Simulation summary

[LAK on r²SCAN geometries] InGaZnO4 quenched into the amorphous state at 270 K ps⁻¹, Ga atom (bonded to 4 O; 2.49 Å from the defect) at interstitial H (charge -1; as a hydroxyl; nearest metals Ga at 2.5 Å, Zn at 2.6 Å, Ga at 2.6 Å, In at 2.8 Å and Ga at 3.0 Å) (remark: such values missed their lab check; a learned potential made the glass; metals trap two of the electrons, and in HSE06 such forms are almost never as stable as charge +1; includes a lasting rearrangement of the glass; the sign means little, as η is near 1): ⁷¹Ga quadrupolar coupling constant C_Q = -22.1 MHz